First-principles data

MgO (Fm-3m), B on Mg's site next to Sc on Mg's site, charge 0, atom: O with 1 B at 1.50 Å and 4 Mg at 2.08 to 2.33 Å, 1.5 Å from the defect by HSE06 ΔSCF on r²SCAN geometries (remark: such values missed their lab check) => O 1s core-level shift (CLS) referenced to the ideal bulk crystal 0.90 eV
wet-etch step in which HF$_{2}$⁻(aq) cleaves the Si-Si bond of SiF$_{3}$-SiF$_{3}$ (cluster model of Si), associative attack at 1 molar etchant, with 3 more water molecules included explicitly by r²SCAN-D4/SMD//B3LYP-D4 (remark: this method missed its lab check; the change with temperature is unreliable) => common logarithm of the transition-state theory (TST) rate per bond per second in 1 molar etchant at 80 °C 5.4
BaTiO$_{3}$–BaZrO$_{3}$ perovskite superlattice with (001) orientation, 1 and 1 cation planes in turn, stress-free, space group Amm2, pseudocubic axes a ≤ b by PBEsol on r²SCAN+rVV10 geometries (remark: not checked against measurements) => average Born effective charge of Ba along the a axis 2.80 e, site-averaged b-axis Born effective charge of barium 2.80 e, mean Z*$_{cc}$(Ba) 2.72 e, average Born effective charge of Ti along the a axis 5.11 e, site-averaged b-axis Born effective charge of titanium 5.11 e, mean Z*$_{cc}$(Ti) 6.04 e
Nb (Im$\bar{3}$m), freestanding 0.7-nm-thick (110)-oriented thin film, 3 layers of atoms, upper face decorated with ordered oxygen adatoms (6.4 nm⁻²), J ∥ [1$\bar{1}$$\bar{1}$], T = 300 K by RPBE on rescaled r²SCAN geometries (remark: not checked against measurements) => ballistic conductance normalised to width 8.48 G₀/nm, ballistic conductance per unit cross-sectional area 0.927 ×10¹⁵ S/m², (G$_{bal}$/A)/(G$_{bal}$/A)_bulk 0.505, conductivity relative to bulk at the same constant relaxation time 0.272, ballistic conductance ratio G/G$_{clean}$ (same crystallographic direction) 0.651
reaction Ru(acac)2(CO)2* → Ru(acac)2(CO)* + CO* on Ru(10-15) precovered with 1.2 acac per nm², 1.69 nm² cell, acac: acetylacetonate by harmonic transition-state theory on optB88-vdW//rev-vdW-DF2 (remark: the same calculation in rev-vdW-DF2 missed its lab check on clean surfaces' barriers; any barrier to entering the layer is left out; may be too fast, as any rise to the separated fragments isn't counted) => common logarithm of the reaction probability per surface collision from the gas phase at 300 °C, layer blocking not included 0.0
WSi2 (I4/mmm), interstitial He, most stable site, He next to 4 Si by r²SCAN => He Bader charge -0.28 e, V$_{Bader}$(He) 3.4 Å3
Co substituting for Rh at the Σ3 (112)[1$\bar{1}$0] symmetric tilt grain boundary in RhAl with the CsCl structure, solute coverage of one atom per 0.87 nm² by GGA-PBEsol (remark: not checked against measurements) => Δ(2γ_int) per solute atom in the Rice-Wang model, solute at its most stable site on either fracture surface (negative = embrittling) 0.01 eV
rhombohedral perovskite LaAlO$_{3}$, $\mathrm{Fe_{Al}}$, net magnetization 3 μB (q = +2), 2 μB (q = +1) by HSE06 + one-dimensional multiphonon theory (remark: the spin is unsure; such values missed their lab check badly, and real capture can be far faster) => direct multiphonon hole capture cross-section at 300 K, charge state +1 7.3e-18 cm², direct multiphonon hole capture cross-section at 150 K, charge state +1 2.7e-18 cm², direct multiphonon hole capture cross-section at 450 K, charge state +1 1.1e-17 cm², direct multiphonon hole capture coefficient at 300 K for the defect in charge state +1 5.2e-11 cm³/s, local Arrhenius activation energy of the cross-section for capturing a hole at charge +1, near 300 K 0.03 eV
wurtzite BeO, $\mathrm{Nb_{Be}}$ by r²SCAN with HSE06 band edges (remark: less sure for a partly filled d or f shell; an unsure finite-size correction; the host's gap may be too narrow) => E(3+/2+) - E$_{VBM}$ 2.68 eV, E$_{CBM}$ - E(3+/2+) 6.89 eV, E(2+/+) - E$_{VBM}$ 3.83 eV, E$_{CBM}$ - E(2+/+) 5.74 eV, E(3−/4−) - E$_{VBM}$ 9.19 eV, E$_{CBM}$ - E(3−/4−) 0.37 eV
the gas-phase protolysis Pt(CH3O)(CH3)(cod) + CH3OH → Pt(CH3O)2(cod) + CH4, cod: 1,5-cyclooctadiene by transition-state theory with Eckart tunneling on ωB97M-V//ωB97X-D3(BJ) (remark: this method missed its lab check on rates) => log10(k$_{∞}$/cm³ molecule⁻¹ s⁻¹) at 100 °C -37.5, log10(k$_{∞}$/cm³ molecule⁻¹ s⁻¹) at 200 °C -32.9, log10(k$_{∞}$/cm³ molecule⁻¹ s⁻¹) at 300 °C -29.8, log10(k$_{∞}$/cm³ molecule⁻¹ s⁻¹) at 400 °C -27.6
bare Mo(110) slab, C atom (bonded to 3 H and C; one of 2 alike) of intact adsorbed HNEt2, areal coverage of 0.89 per square nanometer by r²SCAN+rVV10 => shortest C-H bond distance 1.09 Å, length of the longest carbon–hydrogen bond 1.10 Å, bonded C–C distance 1.51 Å, height above the topmost non-hydrogen atom of the adsorbate-free surface 3.5 Å
titanium nitride (Ti$_{2}$N) (P4$_{2}$/mnm), $\mathrm{Bi_{Ti}}$, chemical potentials bounded by the elemental phases or spontaneous vacancy formation, competing compounds not considered by optB86b-vdW on r²SCAN geometries (remark: not checked against measurements) => heat of solution of bulk bismuth at the Ti-rich limit 5.34 eV, heat of solution of bulk bismuth at the N-rich limit 3.16 eV
a 2-atom Sb cluster on bare ZrN(100), lowest form found, unreacted with the surface by r²SCAN+rVV10 (remark: this method missed its lab check) => energy gain per atom on clustering of isolated adatoms (positive if clustering is favorable) -0.24 eV, E$_{detach}$ (one atom to an isolated adatom) -0.47 eV, cohesive energy per atom of the adsorbed cluster, including its bonding to the surface, vs. free atoms (positive = bound) 3.25 eV
gas-phase abstraction reaction of HfCl$_{4}$ with GeH$_{3}$ to give HfCl$_{3}$ and GeH$_{3}$Cl by r²SCAN-D4//ωB97X-D3(BJ) (remark: the same calculation in ωB97M-V missed its lab check on transition metals' reaction enthalpies; strong spin-orbit coupling is left out) => 298 K reaction enthalpy 96.7 kJ/mol
homogeneous gas reaction in which BBr$_{3}$ and SiCl$_{4}$ swap ligands to yield BBr$_{2}$Cl and SiBrCl$_{3}$ by ωB97M-V//ωB97X-D3(BJ) => Eckart tunneling coefficient of the highest-lying transition state at 100 °C 1, Eckart tunneling coefficient of the highest-lying transition state at 200 °C 1, Eckart tunneling coefficient of the highest-lying transition state at 300 °C 1, Eckart tunneling coefficient of the highest-lying transition state at 400 °C 1
nickel diffusion along the Σ11 (113)[1$\bar{1}$0] symmetric tilt grain boundary in face-centered cubic rhodium by RPBE (remark: the same calculation in r2SCAN missed its lab check) => migration energy of the Ni–vacancy pair on Rh sites along [1$\bar{1}$0] 0.87 eV, migration energy of the Ni–vacancy pair on Rh sites along [33$\bar{2}$] 1.44 eV, migration energy of the Ni interstitial or interstitialcy along [1$\bar{1}$0] 1.58 eV, migration energy of the Ni interstitial or interstitialcy along [33$\bar{2}$] 1.58 eV
SnSSe(Se-Sn-S)/GaSe in AbbA BaC stacking, SnSSe on top and its atoms listed from the bottom, stacking sequence read from the bottom up, capital letters denote anions, lattice-matched by strain by rev-vdW-DF2 (remark: not checked against measurements; sensitive to the choice of valence shells) => interlayer spacing d (between the facing atomic planes) 3.158 Å
Ru-Ti compound RuTi (Pm$\bar{3}$m), $\mathrm{Zr_{Ru}}$ by r²SCAN (remark: not checked against measurements; may not be converged with the cell's size) => defect formation energy of dissolved Zr, chemical potentials fixed by bulk Zr and bulk Ru 3.14 eV
C on Si's site near the interface of nitrided SiO2 on the polar faces of 4H-SiC, 0.9 Å into the amorphous SiO2 from interface 2, the C face, (000-1), of 4H-SiC against nitrided SiO2, at a site bonded to 1 C + 3 O by HISS (remark: one site in one model; includes a wider rearrangement of the stack; not converged with the cell's size; its depth differs with its charge; the same calculation in HSE06 missed its lab check) => disproportionation energy U_eff for 2 D^q → D^(q+1) + D^(q−1), q = +1 -0.26 eV
substitutional S atom in the top layer of Ti(0001) by RPBE on rescaled rev-vdW-DF2 geometries (remark: the same calculation in rev-vdW-DF2 missed its lab check on pure metals; magnetic, but relaxed without spin) => ΔE for host + H$_{2}$S(g) → host with S replacing one Ti + H$_{2}$(g) + Ti(s) -2.22 eV, E$_{seg}$ (vs. equivalent site 4.5 Å deep, negative when this site is preferred) -1.61 eV
Ti$_{2}$CN (I4$_{1}$/amd), zinc diffusing by the vacancy mechanism, ordered compound, not a random alloy, X_Ti–V_Ti pair (X = migrating atom) by optB86b-vdW on r²SCAN geometries (remark: not checked against measurements) => E$_{b}$(solute–vacancy), with E$_{b}$ > 0 for attraction -0.07 eV
HfSiO4 (I41/amd), interstitial Fe, in the growth that favours it most, with chemical potentials relative to the elements of 0 eV for Fe by r²SCAN with HSE06 band edges (remark: a lower state may be missing; an unsure finite-size correction; not checked against measurements) => formation energy at the VBM for charge state +4 -5.28 eV, formation energy at the VBM for charge state +3 -4.98 eV
beta-Si$_{3}$N$_{4}$, $\mathrm{Al_{Si}}$–$\mathrm{Al_{Si}}$ pair, charge -1, spin 1/2, about Cs symmetry, nucleus: Si with 4 N at 1.69 to 1.75 Å, 4.4 Å from the atom with the most spin, mean of 2 alike by DD-PBE0 on HSE06 geometries => integrated spin magnetization in the atom's Voronoi volume 0.000 electrons
C2 on Si-terminated NbSi$_{2}$(10$\bar{1}$2) with 11.7 preadsorbed Si atoms per nm², 1.53 nm² surface supercell by rev-vdW-DF2 (remark: the surface itself rearranges; the layer rearranges into a lower form than its reference) => net atoms-in-molecules (AIM) charge of the adsorbate -2.76 e, adsorption-induced work function shift Δφ -0.13 eV, maximum harmonic vibrational wavenumber of the adsorbate 1174 cm^-1